* Al(CH3CH(CH2)CH3) adsorbed on Al-terminated γ-TiAl(110): rev-vdW-DF2 shortest bond from adsorbate Al to surface Ti 2.58 Å, shortest bond from adsorbate Al to surface Al 2.83 Å, Al-C bond length within the adsorbate 2.00 Å, longest C-C bond length within the adsorbate 1.54 Å
* Al(N(CH3)2)Br2 adsorbed on Al-terminated Al3Ti(110): rev-vdW-DF2 shortest bond from adsorbate Al to surface Ti 2.76 Å, shortest bond from adsorbate Al to surface Al 2.81 Å, shortest bond from adsorbate Br to surface Al 2.54 Å, shortest bond from adsorbate N to surface Al 2.01 Å, longest Al-Br bond length within the adsorbate 2.59 Å, Al-N bond length within the adsorbate 2.00 Å